First-principles data

compound & symmetry & case & functional & result \\
\hline
Ni2CuSn & Amm2 & - & vdW-DF-cx & density of states within about 0.2 eV of the Fermi level 0.632 states/eV per atom \\
Ti$_2$IrGa$_3$ & R-3m, rhombohedral & at the lattice parameters of Hf$_2$IrGa$_3$ & HSEsol & density of states within about 0.2 eV of the Fermi level 0.435 states/eV per atom \\
W$_2$CoPt$_2$Si$_4$ & P3m1, trigonal & at the lattice parameters of W$_2$CoNi$_2$Si$_4$ & DFT-LDA & density of states within about 0.2 eV of the Fermi level 0.396 states/eV per atom \\
MgSnBi2 & P4/mmm & - & rSCAN & density of states within about 0.2 eV of the Fermi level 0.475 states/eV per atom; mean Fermi velocity 8.894 10⁵ m/s \\
IrRu4Ag & P3m1 & on the lattice of IrCo4Ag & optB86b-vdW & density of states within about 0.2 eV of the Fermi level 0.767 states/eV per atom \\
NaCl-type zinc selenide & - & - & r2SCAN+D3(BJ) & density of states within about 0.2 eV of the Fermi level 0.268 states/eV per atom; mean Fermi velocity 4.251 10⁵ m/s; energy relative to the R-3m structure 132.9 meV/atom \\
TiNbRu$_3$Al$_3$ & Pmm2, orthorhombic & - & SCAN & density of states within about 0.2 eV of the Fermi level 0.686 states/eV per atom \\
CaAu$_2$Al & P6$_3$/mmc, hexagonal & - & GGA-PBEsol & density of states within about 0.2 eV of the Fermi level 0.370 states/eV per atom \\